Simulation summary

| Crystal | System | Method | Remark | Free surface segregation energy, bulk MoSi2 interstitial site → MoSi2 fracture surface (negative when surface-bound) [eV] |
|---|---|---|---|---|
| interstitial F at the coincidence interface of tetragonal MoSi2(110) with O-terminated α-quartz SiO2(0001) | one solute atom per 1.59 nm², with SiO2 strained 4.4% and 4% to fit a 9:7 surface-cell match at 19° rotation | r2SCAN | not checked against measurements; an idealized interface, with no sites tried inside the SiO2; the partner has distorted; on the faces it's nearly two separate defects; the conductor would break within itself first; the fracture surfaces are metastable; the bare oxygen-rich face may have a lower form | -6.72 |